Relaxed structures from a DFT study of Mn substituting for Co at the coincidence interface of Si-terminated CoSi2(111) with Si-terminated 3C-SiC(111)

They can include metastable forms and reference structures, such as a clean host or a free molecule. Learned potentials proposed many of the starting structures, and made any amorphous part.

A periodic cell (C52Co35MnSi124), relaxed in r2SCAN with the first 53 atoms held:
212
Lattice="11.2757 0 0 -5.6379 9.765 0 0 0 22.6216" pbc="T T T"
Co 0.56 2.131 0.224
Co 3.724 2.077 0.18
Co 7.621 2.184 0.18
Co 5.58 5.506 0.18
Co -4.067 8.218 0.224
Co 3.518 9.182 0.224
Co -1.726 5.23 0.847
Co 1.977 5.653 0.847
Co -0.24 8.648 0.847
Si 2.005 0.775 1.145
Si 9.608 1.346 1.145
Si 5.312 7.645 1.145
Si 5.624 1.184 1.162
Si 0.259 4.25 1.183
Si 3.857 4.306 1.162
Si 7.444 4.276 1.162
Si -2.081 7.419 1.183
Si 1.834 7.861 1.183
Si 0.004 0 19.827
Si 6.062 1.487 19.945
Si 0.769 2.977 19.949
Si 3.901 3.776 19.945
Si 6.963 4.503 19.945
Si -3.438 7.615 19.949
Si 2.681 8.939 19.949
Si 2.999 0.852 20.002
Si 9.044 2.169 20.002
Si -1.332 5.279 19.962
Si 1.738 5.97 19.962
Si 4.882 6.745 20.002
Si -0.395 8.283 19.962
C -0.994 3.494 20.524
C 2.13 4.197 20.493
C -3.062 5.826 20.493
C 3.115 7.154 20.524
C -2.11 8.883 20.524
C 0.944 9.508 20.493
C 9.593 0.386 20.564
C 1.181 1.268 20.564
C 4.352 2.074 20.629
C 7.309 2.729 20.629
C 5.264 4.963 20.629
C 0.004 6.51 20.604
C 6.151 8.112 20.564
Si 5.642 3.255 22.177
Si 0.004 0 22.281
Si 2.08 3.745 22.298
Si -3.429 6.095 22.298
Si 1.361 9.69 22.298
Si -1.45 3.329 22.35
Si 3.486 6.842 22.35
Si -2.024 9.36 22.35
Si 0.004 6.51 22.529
Si 0.104 2.167 2.633
Si 3.708 2.174 2.603
Si 7.504 2.198 2.604
Si 5.571 5.479 2.607
Si -3.908 8.578 2.616
Si 3.66 8.852 2.621
Si 1.783 5.425 2.994
Si -2.014 5.492 2.984
Si -0.031 8.759 2.993
Co 1.882 0.998 3.393
Co 5.616 1.18 3.444
Co 9.415 1.217 3.41
Co -0.112 4.334 3.449
Co 3.697 4.346 3.42
Co 7.386 4.361 3.445
Co 5.455 7.642 3.408
Co 1.846 7.635 3.46
Co -1.959 7.682 3.484
Si 7.518 0.1 4.249
Si 1.828 3.216 4.248
Si 7.355 6.566 4.238
Si 11.209 0.036 4.257
Si 3.739 0.072 4.303
Si 5.548 3.302 4.278
Si 9.274 3.303 4.307
Si -0.081 6.548 4.315
Si 3.69 6.527 4.299
Si 1.777 1.113 5.687
Si 5.55 1.127 5.755
Si 9.318 1.138 5.751
Si -0.087 4.392 5.779
Si 3.655 4.421 5.751
Si 7.405 4.367 5.759
Si -1.978 7.641 5.794
Si 1.781 7.657 5.77
Si 5.504 7.672 5.754
Co 7.41 0.045 6.545
Co 7.408 6.536 6.509
Co 3.642 0.053 6.59
Co 11.181 0.094 6.613
Co 1.792 3.299 6.556
Co 5.516 3.298 6.573
Co 9.308 3.318 6.577
Co -0.092 6.564 6.574
Co 3.632 6.592 6.581
Si 3.687 2.235 7.205
Si 7.432 2.227 7.239
Si 5.52 5.488 7.249
Si -1.982 5.485 7.347
Si -3.88 8.652 7.272
Si -0.132 2.284 7.365
Si 1.768 5.488 7.368
Si -0.122 8.72 7.358
Si 3.644 8.764 7.379
Mn 1.818 1.174 8.14
Si 7.315 0.05 8.83
Si 5.467 3.29 8.832
Si 7.399 6.513 8.809
Si -0.133 6.572 8.844
Si 11.032 0.071 8.934
Si 9.349 3.315 8.856
Si 1.866 3.409 8.862
Si 3.586 6.646 8.856
Si -2.008 9.707 8.874
Co 7.397 2.239 9.451
Co 5.465 5.491 9.474
Co -4.005 8.698 9.517
Co -1.942 5.441 9.692
Co 0.101 2.285 9.817
Co 1.777 5.56 9.815
Co -0.276 8.681 9.842
Co 3.488 8.861 9.817
Si 7.354 4.413 10.148
Si 5.558 1.169 10.165
Si 3.69 4.273 10.173
Si -0.085 4.441 10.212
Si 5.371 7.612 10.199
Si 1.668 7.71 10.224
Si 9.293 1.337 10.265
Si -2.229 7.564 10.301
Si 1.793 0.972 10.48
Si -1.299 5.245 12.337
Si 1.762 5.942 12.272
Si -0.351 8.305 12.274
Si 2.742 8.95 12.317
Si 0.822 2.925 12.374
Si 4.891 6.758 12.426
Si 3.031 0.802 12.501
Si 6.088 1.483 12.456
Si 9.129 2.172 12.471
Si 3.918 3.763 12.453
Si 6.998 4.479 12.47
Si -3.33 7.524 12.464
Si -5.507 9.746 12.506
C 0.028 6.51 12.937
C -0.881 3.477 13.029
C 2.151 4.205 13.004
C 5.26 4.995 13.05
C 3.109 7.194 12.982
C 0.972 9.499 12.991
C 9.638 0.433 13.066
C 4.36 2.019 13.072
C 7.402 2.714 13.065
C -2.988 5.744 13.067
C 6.197 7.997 13.077
C -2.08 8.821 13.051
C 1.321 1.264 13.177
Si -0.855 3.493 14.926
Si 2.171 4.243 14.914
Si 5.245 5.002 14.948
Si 0.029 6.506 14.857
Si 3.077 7.225 14.886
Si -2.108 8.779 14.935
Si 0.923 9.492 14.901
Si 9.589 0.459 14.953
Si 1.321 1.26 15.016
Si 4.358 2.007 14.966
Si 7.404 2.726 14.958
Si -2.988 5.745 14.952
Si 6.143 8 14.964
C 0.443 4.757 15.521
C 3.497 5.49 15.54
C -1.689 7.013 15.532
C 1.339 7.736 15.507
C 4.382 8.467 15.535
C 4.82 0.252 15.556
C 7.844 0.969 15.554
C -0.429 1.748 15.566
C 2.624 2.517 15.584
C 5.67 3.248 15.564
C 8.7 3.984 15.57
C 6.557 6.245 15.57
C -3.845 9.269 15.566
Si 7.821 0.959 17.449
Si -0.445 1.75 17.439
Si 5.659 3.251 17.449
Si 0.436 4.759 17.426
Si 3.498 5.511 17.447
Si -1.699 7.016 17.431
Si 1.326 7.739 17.417
Si 4.369 8.475 17.421
Si -3.862 9.277 17.44
Si 4.785 0.252 17.456
Si 2.602 2.53 17.464
Si 8.697 3.98 17.464
Si 6.559 6.258 17.458
C 2.639 8.964 18.044
C -5.62 9.756 17.978
C 3.04 0.792 18.086
C 6.078 1.495 18.061
C 9.093 2.207 18.09
C 0.84 3.007 18.051
C 3.928 3.77 18.065
C 6.969 4.488 18.065
C -1.289 5.263 18.063
C 1.746 5.995 18.057
C 4.835 6.745 18.082
C -3.422 7.539 18.054
C -0.401 8.258 18.06

A periodic cell (C52Co35MnSi124), relaxed in r2SCAN with the first 53 atoms held:
212
Lattice="11.2757 0 0 -5.6379 9.765 0 0 0 22.6216" pbc="T T T"
Co 0.56 2.131 0.224
Co 3.724 2.077 0.18
Co 7.621 2.184 0.18
Co 5.58 5.506 0.18
Co -4.067 8.218 0.224
Co 3.518 9.182 0.224
Co -1.726 5.23 0.847
Co 1.977 5.653 0.847
Co -0.24 8.648 0.847
Si 2.005 0.775 1.145
Si 9.608 1.346 1.145
Si 5.312 7.645 1.145
Si 5.624 1.184 1.162
Si 0.259 4.25 1.183
Si 3.857 4.306 1.162
Si 7.444 4.276 1.162
Si -2.081 7.419 1.183
Si 1.834 7.861 1.183
Si 0.004 0 19.827
Si 6.062 1.487 19.945
Si 0.769 2.977 19.949
Si 3.901 3.776 19.945
Si 6.963 4.503 19.945
Si -3.438 7.615 19.949
Si 2.681 8.939 19.949
Si 2.999 0.852 20.002
Si 9.044 2.169 20.002
Si -1.332 5.279 19.962
Si 1.738 5.97 19.962
Si 4.882 6.745 20.002
Si -0.395 8.283 19.962
C -0.994 3.494 20.524
C 2.13 4.197 20.493
C -3.062 5.826 20.493
C 3.115 7.154 20.524
C -2.11 8.883 20.524
C 0.944 9.508 20.493
C 9.593 0.386 20.564
C 1.181 1.268 20.564
C 4.352 2.074 20.629
C 7.309 2.729 20.629
C 5.264 4.963 20.629
C 0.004 6.51 20.604
C 6.151 8.112 20.564
Si 5.642 3.255 22.177
Si 0.004 0 22.281
Si 2.08 3.745 22.298
Si -3.429 6.095 22.298
Si 1.361 9.69 22.298
Si -1.45 3.329 22.35
Si 3.486 6.842 22.35
Si -2.024 9.36 22.35
Si 0.004 6.51 22.529
Si 0.087 2.149 2.631
Si 3.685 2.155 2.607
Si 7.48 2.183 2.61
Si 5.55 5.457 2.607
Si -3.927 8.555 2.615
Si 3.644 8.83 2.623
Si 1.751 5.389 2.99
Si -2.045 5.455 2.982
Si -0.071 8.716 2.998
Co 1.857 0.975 3.389
Co 5.586 1.141 3.439
Co 9.39 1.193 3.409
Co 3.668 4.319 3.423
Co 7.354 4.342 3.45
Co 1.82 7.604 3.445
Co 5.43 7.611 3.402
Co -0.141 4.302 3.453
Co -1.994 7.637 3.491
Si 11.178 0.003 4.249
Si 7.485 0.068 4.245
Si 7.323 6.534 4.249
Si 3.703 0.036 4.298
Si 1.799 3.179 4.256
Si 5.518 3.266 4.267
Si 9.239 3.277 4.305
Si -0.107 6.51 4.309
Si 3.658 6.492 4.296
Si 1.735 1.06 5.686
Si 9.265 1.107 5.748
Si 5.444 7.621 5.732
Si 5.495 1.106 5.766
Si -0.121 4.34 5.781
Si 3.608 4.36 5.766
Si 7.374 4.355 5.763
Si -2.002 7.598 5.785
Si 1.742 7.623 5.756
Co 7.353 0.008 6.538
Co 5.489 3.279 6.545
Co 7.361 6.529 6.547
Co 3.593 0.005 6.584
Co 11.103 0.019 6.588
Co 1.746 3.21 6.577
Co 9.26 3.286 6.57
Co -0.12 6.517 6.567
Co 3.579 6.539 6.58
Si 7.377 2.193 7.239
Si 5.465 5.437 7.243
Si -3.917 8.637 7.189
Si 3.669 2.185 7.297
Si -2.017 5.444 7.344
Si -0.195 2.229 7.364
Si 1.729 5.425 7.374
Si -0.164 8.68 7.357
Si 3.569 8.72 7.356
Mn 1.662 0.961 8.165
Si 7.25 0.029 8.826
Si 5.421 3.284 8.837
Si -0.159 6.526 8.834
Si 7.382 6.519 8.814
Si 3.524 6.611 8.848
Si 10.944 0.044 8.895
Si 9.283 3.304 8.85
Si 1.771 3.385 8.877
Si -2.026 9.695 8.862
Co 3.531 2.099 9.548
Co 7.331 2.209 9.45
Co 5.451 5.524 9.467
Co -1.978 5.444 9.682
Co 0.002 2.243 9.75
Co 1.738 5.547 9.804
Co 3.453 8.862 9.836
Co -0.335 8.607 9.859
Si 7.306 4.38 10.143
Si 5.493 1.143 10.19
Si 3.651 4.308 10.213
Si -0.121 4.404 10.229
Si 5.284 7.588 10.197
Si 1.633 7.698 10.227
Si 9.218 1.343 10.264
Si -2.391 7.632 10.254
Si 1.63 0.785 10.48
Si -1.273 5.256 12.348
Si 1.775 5.954 12.274
Si -0.332 8.316 12.274
Si 2.762 8.965 12.317
Si 0.851 2.957 12.408
Si 4.906 6.783 12.448
Si 0.192 0.018 12.471
Si 3.057 0.816 12.482
Si 6.121 1.494 12.456
Si 9.151 2.188 12.472
Si 3.946 3.797 12.474
Si 7.017 4.497 12.472
Si -3.317 7.548 12.454
C 0.047 6.522 12.945
C 9.678 0.448 13.047
C -0.861 3.491 13.041
C 2.174 4.228 13.021
C 3.123 7.209 12.985
C -2.057 8.834 13.05
C 0.997 9.509 12.996
C 4.386 2.039 13.067
C 7.426 2.732 13.071
C 5.287 5.024 13.066
C -2.967 5.766 13.056
C 6.217 8.027 13.072
C 1.362 1.302 13.181
Si 9.612 0.471 14.94
Si -0.839 3.505 14.934
Si 2.19 4.259 14.927
Si -2.97 5.762 14.948
Si 0.045 6.517 14.862
Si 3.091 7.238 14.89
Si -2.089 8.794 14.933
Si 0.942 9.503 14.901
Si 1.347 1.283 15.017
Si 4.378 2.022 14.964
Si 7.421 2.74 14.959
Si 5.266 5.02 14.958
Si 6.162 8.021 14.96
C 7.865 0.98 15.549
C 0.458 4.769 15.528
C 3.514 5.505 15.547
C -1.674 7.026 15.532
C 1.353 7.748 15.511
C 4.399 8.48 15.532
C 4.838 0.266 15.556
C -0.41 1.759 15.564
C 2.646 2.533 15.591
C 5.687 3.262 15.565
C 8.715 4 15.57
C 6.576 6.264 15.57
C -3.827 9.287 15.565
Si 7.833 0.966 17.445
Si -0.435 1.756 17.438
Si 5.669 3.259 17.45
Si 0.444 4.767 17.43
Si -1.69 7.025 17.432
Si 1.335 7.746 17.419
Si 4.379 8.484 17.419
Si -3.852 9.286 17.439
Si 4.795 0.26 17.455
Si 2.614 2.538 17.468
Si 8.705 3.99 17.464
Si 3.508 5.521 17.452
Si 6.57 6.269 17.459
C 2.647 8.971 18.044
C -5.611 9.763 17.978
C 3.049 0.8 18.087
C 6.088 1.502 18.061
C 9.102 2.214 18.089
C 0.848 3.013 18.052
C 3.938 3.778 18.068
C 6.977 4.496 18.065
C -1.282 5.27 18.064
C 1.754 6.001 18.059
C 4.844 6.753 18.082
C -3.413 7.548 18.055
C -0.393 8.265 18.06

A periodic cell (C52Co36Si124), relaxed in r2SCAN with the first 53 atoms held:
212
Lattice="11.2757 0 0 -5.6379 9.765 0 0 0 22.6216" pbc="T T T"
Co 0.56 2.131 0.224
Co 3.724 2.077 0.18
Co 7.621 2.184 0.18
Co 5.58 5.506 0.18
Co -4.067 8.218 0.224
Co 3.518 9.182 0.224
Co -1.726 5.23 0.847
Co 1.977 5.653 0.847
Co -0.24 8.648 0.847
Si 2.005 0.775 1.145
Si 9.608 1.346 1.145
Si 5.312 7.645 1.145
Si 5.624 1.184 1.162
Si 0.259 4.25 1.183
Si 3.857 4.306 1.162
Si 7.444 4.276 1.162
Si -2.081 7.419 1.183
Si 1.834 7.861 1.183
Si 0.004 0 19.827
Si 6.062 1.487 19.945
Si 0.769 2.977 19.949
Si 3.901 3.776 19.945
Si 6.963 4.503 19.945
Si -3.438 7.615 19.949
Si 2.681 8.939 19.949
Si 2.999 0.852 20.002
Si 9.044 2.169 20.002
Si -1.332 5.279 19.962
Si 1.738 5.97 19.962
Si 4.882 6.745 20.002
Si -0.395 8.283 19.962
C -0.994 3.494 20.524
C 2.13 4.197 20.493
C -3.062 5.826 20.493
C 3.115 7.154 20.524
C -2.11 8.883 20.524
C 0.944 9.508 20.493
C 9.593 0.386 20.564
C 1.181 1.268 20.564
C 4.352 2.074 20.629
C 7.309 2.729 20.629
C 5.264 4.963 20.629
C 0.004 6.51 20.604
C 6.151 8.112 20.564
Si 5.642 3.255 22.177
Si 0.004 0 22.281
Si 2.08 3.745 22.298
Si -3.429 6.095 22.298
Si 1.361 9.69 22.298
Si -1.45 3.329 22.35
Si 3.486 6.842 22.35
Si -2.024 9.36 22.35
Si 0.004 6.51 22.529
Si 0.088 2.15 2.627
Si 3.682 2.155 2.601
Si 7.478 2.182 2.614
Si 5.547 5.461 2.608
Si -3.928 8.557 2.612
Si 3.641 8.833 2.621
Si 1.749 5.393 2.99
Si -2.043 5.461 2.982
Si -0.075 8.719 3
Co 1.854 0.977 3.382
Co 5.577 1.141 3.447
Co 9.391 1.191 3.417
Co 3.664 4.32 3.425
Co 7.354 4.345 3.443
Co 1.818 7.608 3.446
Co 5.428 7.617 3.408
Co -0.141 4.303 3.455
Co -1.995 7.643 3.495
Si 7.483 0.07 4.246
Si 7.322 6.538 4.246
Si 3.69 0.038 4.311
Si 11.18 0.007 4.257
Si 1.797 3.177 4.251
Si 5.52 3.269 4.265
Si 9.237 3.279 4.305
Si -0.109 6.513 4.307
Si 3.655 6.496 4.295
Si 1.73 1.063 5.659
Si 5.443 7.619 5.735
Si 5.487 1.104 5.774
Si 9.272 1.109 5.758
Si -0.13 4.34 5.782
Si 3.608 4.36 5.763
Si 7.368 4.352 5.755
Si -2.012 7.6 5.785
Si 1.738 7.626 5.753
Co 7.35 0.01 6.541
Co 5.489 3.28 6.542
Co 7.357 6.521 6.539
Co 3.548 0.016 6.622
Co 11.134 0.025 6.63
Co 1.741 3.192 6.583
Co 9.247 3.292 6.567
Co -0.127 6.522 6.567
Co 3.576 6.54 6.581
Si 7.373 2.198 7.237
Si 5.465 5.434 7.234
Si -3.926 8.618 7.184
Si -0.211 2.234 7.339
Si 3.675 2.204 7.278
Si -2.024 5.444 7.336
Si 1.723 5.433 7.369
Si -0.172 8.684 7.364
Si 3.565 8.72 7.365
Co 1.651 0.944 8.195
Si 7.243 0.025 8.83
Si 5.407 3.274 8.83
Si 9.267 3.3 8.84
Si -0.166 6.523 8.837
Si 7.368 6.508 8.805
Si 10.927 0.016 8.909
Si 1.759 3.418 8.867
Si 3.513 6.61 8.852
Si -2.026 9.669 8.88
Co 3.469 2.064 9.525
Co 7.312 2.206 9.453
Co 5.439 5.51 9.458
Co 0.017 2.209 9.696
Co -1.991 5.438 9.67
Co 1.73 5.541 9.809
Co -0.322 8.601 9.863
Co 3.433 8.857 9.85
Si 7.296 4.376 10.136
Si 5.473 1.134 10.182
Si 3.639 4.29 10.209
Si -0.132 4.389 10.218
Si -2.397 7.636 10.245
Si 5.279 7.582 10.18
Si 1.627 7.685 10.23
Si 9.211 1.336 10.255
Si 1.621 0.779 10.51
Si -1.265 5.251 12.344
Si 1.78 5.955 12.273
Si -0.325 8.314 12.269
Si 2.768 8.963 12.309
Si 6.124 1.492 12.448
Si 0.862 2.96 12.423
Si 4.909 6.785 12.44
Si -3.311 7.546 12.449
Si 0.196 0.016 12.489
Si 3.065 0.813 12.494
Si 9.158 2.183 12.466
Si 3.951 3.795 12.47
Si 7.021 4.495 12.465
C 0.051 6.518 12.944
C 9.684 0.446 13.047
C -0.854 3.486 13.038
C 2.181 4.229 13.022
C -2.961 5.764 13.05
C 3.128 7.209 12.983
C -2.052 8.83 13.049
C 1.001 9.508 12.991
C 4.39 2.038 13.065
C 7.431 2.73 13.064
C 5.291 5.024 13.06
C 6.222 8.025 13.07
C 1.368 1.302 13.188
Si 9.616 0.47 14.941
Si -0.835 3.503 14.934
Si 2.195 4.259 14.93
Si -2.966 5.76 14.944
Si 0.048 6.516 14.86
Si 3.095 7.237 14.887
Si -2.085 8.792 14.933
Si 0.945 9.503 14.897
Si 1.351 1.283 15.024
Si 4.382 2.02 14.964
Si 7.425 2.738 14.954
Si 5.269 5.02 14.954
Si 6.165 8.019 14.96
C 7.868 0.979 15.547
C 0.461 4.767 15.528
C 3.518 5.505 15.546
C -1.671 7.024 15.53
C 1.356 7.747 15.508
C 4.402 8.479 15.531
C 4.841 0.265 15.555
C -0.407 1.758 15.565
C 2.65 2.533 15.592
C 5.691 3.262 15.562
C 8.719 3.999 15.566
C 6.579 6.263 15.567
C -3.823 9.285 15.565
Si 7.834 0.966 17.444
Si -0.433 1.756 17.439
Si 5.671 3.259 17.448
Si 0.447 4.766 17.43
Si -1.688 7.024 17.431
Si 1.337 7.746 17.417
Si 4.381 8.483 17.419
Si -3.85 9.285 17.44
Si 4.798 0.259 17.454
Si 2.616 2.538 17.47
Si 8.708 3.989 17.463
Si 3.51 5.52 17.451
Si 6.572 6.268 17.457
C 2.649 8.97 18.042
C -5.609 9.762 17.977
C 3.051 0.799 18.087
C 6.09 1.502 18.059
C 9.104 2.214 18.087
C 0.85 3.013 18.052
C 3.94 3.778 18.068
C 6.979 4.495 18.064
C -1.28 5.269 18.063
C 1.755 6.001 18.058
C 4.846 6.753 18.081
C -3.412 7.546 18.054
C -0.391 8.265 18.059

A periodic cell (C52Co35MnSi124), relaxed in r2SCAN with the first 53 atoms held:
212
Lattice="11.2757 0 0 -5.6379 9.765 0 0 0 22.6216" pbc="T T T"
Co 0.56 2.131 0.224
Co 3.724 2.077 0.18
Co 7.621 2.184 0.18
Co 5.58 5.506 0.18
Co -4.067 8.218 0.224
Co 3.518 9.182 0.224
Co -1.726 5.23 0.847
Co 1.977 5.653 0.847
Co -0.24 8.648 0.847
Si 2.005 0.775 1.145
Si 9.608 1.346 1.145
Si 5.312 7.645 1.145
Si 5.624 1.184 1.162
Si 0.259 4.25 1.183
Si 3.857 4.306 1.162
Si 7.444 4.276 1.162
Si -2.081 7.419 1.183
Si 1.834 7.861 1.183
Si 0.004 0 19.827
Si 6.062 1.487 19.945
Si 0.769 2.977 19.949
Si 3.901 3.776 19.945
Si 6.963 4.503 19.945
Si -3.438 7.615 19.949
Si 2.681 8.939 19.949
Si 2.999 0.852 20.002
Si 9.044 2.169 20.002
Si -1.332 5.279 19.962
Si 1.738 5.97 19.962
Si 4.882 6.745 20.002
Si -0.395 8.283 19.962
C -0.994 3.494 20.524
C 2.13 4.197 20.493
C -3.062 5.826 20.493
C 3.115 7.154 20.524
C -2.11 8.883 20.524
C 0.944 9.508 20.493
C 9.593 0.386 20.564
C 1.181 1.268 20.564
C 4.352 2.074 20.629
C 7.309 2.729 20.629
C 5.264 4.963 20.629
C 0.004 6.51 20.604
C 6.151 8.112 20.564
Si 5.642 3.255 22.177
Si 0.004 0 22.281
Si 2.08 3.745 22.298
Si -3.429 6.095 22.298
Si 1.361 9.69 22.298
Si -1.45 3.329 22.35
Si 3.486 6.842 22.35
Si -2.024 9.36 22.35
Si 0.004 6.51 22.529
Si 0.097 2.238 2.641
Si 3.699 2.248 2.603
Si 7.507 2.273 2.603
Si 5.572 5.542 2.598
Si -3.918 8.644 2.614
Si 3.655 8.925 2.63
Si -2.003 5.609 2.977
Si 1.765 5.574 2.996
Si -0.038 8.931 2.982
Co 1.881 1.083 3.404
Co 9.415 1.309 3.409
Co -0.118 4.444 3.429
Co 3.668 4.457 3.396
Co 7.41 4.463 3.436
Co 5.456 7.711 3.406
Co -1.957 7.801 3.445
Co 5.613 1.339 3.475
Co 1.817 7.775 3.484
Si -0.057 0.128 4.24
Si 7.513 0.233 4.248
Si 1.824 3.321 4.23
Si 7.351 6.671 4.247
Si 3.749 0.21 4.311
Si 9.285 3.406 4.303
Si 5.532 3.464 4.291
Si -0.086 6.682 4.299
Si 3.669 6.651 4.297
Si 1.802 1.274 5.747
Si 9.315 1.322 5.742
Si -0.061 4.533 5.748
Si 7.406 4.55 5.745
Si 3.658 4.577 5.747
Si -1.992 7.811 5.696
Si 5.536 1.357 5.78
Si 1.784 7.829 5.788
Si 5.491 7.821 5.753
Co 7.41 0.243 6.532
Co 1.802 3.47 6.522
Co -3.867 6.733 6.54
Co 3.697 0.182 6.589
Co -0.121 0.261 6.555
Co -1.95 3.492 6.604
Co 5.526 3.551 6.586
Co -0.114 6.73 6.566
Co 3.623 6.751 6.584
Si 7.408 2.412 7.217
Si -1.98 5.619 7.176
Si 3.67 2.391 7.285
Si -0.041 8.917 7.337
Si 3.642 8.944 7.341
Si -3.926 8.951 7.255
Si -0.052 2.423 7.388
Si 1.774 5.653 7.362
Si 5.49 5.733 7.377
Mn -2.02 7.764 8.109
Si 7.31 0.304 8.822
Si 1.83 3.571 8.825
Si -0.098 6.693 8.836
Si 7.279 6.76 8.838
Si 3.671 0.331 8.867
Si -0.155 0.391 8.855
Si -1.877 3.57 8.863
Si 5.511 3.679 8.864
Si 3.563 6.872 8.861
Co 7.436 2.542 9.417
Co 3.722 2.514 9.531
Co -3.906 8.987 9.511
Co 3.506 9.083 9.669
Co 0.092 2.529 9.846
Co 1.707 5.723 9.831
Co -0.261 8.791 9.797
Co 5.398 6.021 9.857
Si 5.599 1.354 10.176
Si 9.296 1.525 10.217
Si 7.29 4.668 10.172
Si 1.722 7.931 10.21
Si 1.957 1.338 10.278
Si 3.667 4.647 10.251
Si -0.345 4.73 10.269
Si 5.438 8.228 10.328
Si -2.196 7.798 10.379
Si 0.784 2.837 12.312
Si 1.766 5.893 12.257
Si 4.905 6.575 12.332
Si -0.375 8.257 12.304
Si -1.215 5.157 12.445
Si 2.686 8.881 12.374
Si 2.988 0.712 12.469
Si 6.079 1.426 12.472
Si 9.132 2.106 12.484
Si 3.901 3.675 12.45
Si 7.029 4.409 12.487
Si -3.316 7.417 12.498
Si 5.676 9.552 12.478
C 2.127 4.126 12.982
C 0.055 6.475 12.98
C 3.13 7.113 12.954
C 0.938 9.443 13.024
C 9.592 0.349 13.073
C 1.255 1.125 13.084
C 4.33 1.93 13.064
C 7.407 2.648 13.076
C -0.873 3.389 13.075
C 5.274 4.872 13.075
C -2.942 5.663 13.083
C 6.192 7.835 13.08
C -2.102 8.747 13.067
Si -0.851 3.426 14.949
Si 2.159 4.18 14.892
Si 0.043 6.467 14.884
Si 3.088 7.161 14.871
Si -2.121 8.723 14.948
Si 0.908 9.442 14.926
Si 9.571 0.396 14.956
Si 1.295 1.177 14.958
Si 4.342 1.944 14.959
Si 7.4 2.672 14.969
Si 5.246 4.925 14.957
Si -2.975 5.685 14.973
Si 6.138 7.906 14.959
C 0.442 4.708 15.528
C 3.493 5.428 15.53
C -1.686 6.965 15.546
C 1.352 7.692 15.519
C 4.383 8.405 15.531
C 4.805 0.2 15.567
C 7.835 0.919 15.567
C -0.434 1.681 15.563
C 2.598 2.447 15.552
C 5.662 3.181 15.572
C 8.703 3.928 15.585
C 6.561 6.172 15.582
C -3.863 9.203 15.551
Si -0.445 1.711 17.436
Si 2.589 2.49 17.446
Si 0.436 4.729 17.428
Si 3.494 5.475 17.441
Si -1.699 6.987 17.44
Si 1.332 7.71 17.423
Si 4.369 8.439 17.42
Si -3.871 9.243 17.431
Si 4.777 0.221 17.462
Si 7.817 0.928 17.457
Si 5.654 3.213 17.452
Si 8.696 3.947 17.473
Si 6.559 6.219 17.464
C 0.836 2.978 18.049
C 2.641 8.938 18.048
C 5.653 9.724 17.979
C 3.031 0.763 18.081
C 6.073 1.466 18.067
C 9.094 2.178 18.093
C 3.92 3.736 18.058
C 6.966 4.455 18.071
C -1.29 5.236 18.067
C 1.746 5.968 18.059
C 4.833 6.713 18.081
C -3.425 7.512 18.054
C -0.4 8.233 18.063
